We ran DFT (LDA) on AgBrCl (P21/m) (remark: doubtful: it relaxed to a cell whose proportions differ from the given one's by over 8%) and found that its near-Fermi-level density of states (DOS, window half-width ≈ 0.2 eV) is 0.849 states/eV per atom.

When hexagonal YIrP (P$\bar{6}$2m) is calculated with DFT-r2SCAN, the D$_{calc}$ is 10.18 g cm⁻³, the average nearest-neighbor distance is 2.616 Å, the cell parameter a is 6.565 Å, the cell parameter along the c axis is 4.092 Å and the Ir-site bond length averaged over the 12 nearest neighbours is 2.868 Å.

We ran PET-MAD-S 1.6 (machine-learned potential) on Al4AsSb3 (Pmm2) and found that its Voigt–Reuss–Hill shear modulus is 30.26 GPa, its Hill Young's modulus E$_H$ is 76.52 GPa, its highest Γ-point phonon frequency of the simulation cell is 350.3 1/cm, its ν$_H$ is 0.264, its theoretical Vickers hardness (H$_v$, empirical model) is 4.569 GPa and its polycrystalline longitudinal sound velocity is 4.803 km/s.

We ran PET-MAD-S 1.6 (machine-learned potential) on orthorhombic GaAl$_2$N$_3$ (Imm2) and found that its average κ$_L$ at room temperature is 107.0 W/m·K and its lattice thermal conductivity (κ$_{xx}$ + κ$_{yy}$ + κ$_{zz}$)/3 at room temperature with one isotope per element is 112.4 W/m·K.

We ran DFT-HSE06 on tetragonal ZnTl$_2$ (I4/mcm) (remark: without LO-TO splitting) and found that its top zone-centre optical mode is 181 1/cm.

We ran MS-PBEl on PbWF6 (Fm-3m) (remark: doubtful: the average over energy may be far from the value at the Fermi level itself, and can even change the other way) and found that its near-Fermi-level density of states (DOS, window half-width ≈ 0.2 eV) is 1.993 states/eV per atom.

We ran DFT (LDA) on In2AlGaSbAs3 (Cm) and found that its elastic-constant Debye temperature T$_D$ is 274.8 K.

We ran DFT-r2SCAN on tetragonal NaLiCuPS$_4$ (I$\bar{4}$) (-0.8% biaxial strain in the (001) plane) and found that its volume is 19.6 A^3/atom.

We ran MACE-MPA-0 (machine-learned potential) on cubic NiPd$_3$Zn$_4$As$_4$ (P$\bar{4}$3m) and found that its v$_t$ (polycrystal) is 1.343 km/s and its elastic-constant Debye temperature T$_D$ is 176.1 K.

We ran PET-OMAD-S (machine-learned potential) on orthorhombic BaMgS$_2$ (Pnma) and found that its Voigt–Reuss–Hill shear modulus is 27.96 GPa, its Hill Young's modulus E$_H$ is 68.83 GPa, its ν$_H$ is 0.231, its polycrystalline longitudinal sound velocity is 4.657 km/s, its v$_t$ (polycrystal) is 2.755 km/s and its elastic-constant Debye temperature T$_D$ is 308.9 K.

When orthorhombic LiInS$_2$ (lithium thioindate) (Pmn2$_1$) is calculated with PET-OMAD-S (machine-learned potential), the Voigt–Reuss–Hill shear modulus is 15.22 GPa, the Hill Young's modulus E$_H$ is 39.72 GPa, the ν$_H$ is 0.305, the polycrystalline longitudinal sound velocity is 3.980 km/s, the v$_t$ (polycrystal) is 2.107 km/s and the elastic-constant Debye temperature T$_D$ is 248.3 K.

When cubic TiOsAl$_2$ (F$\bar{4}$3m) is calculated with CAM-B3LYP, the theoretical minimum direct energy gap is 3.086 eV.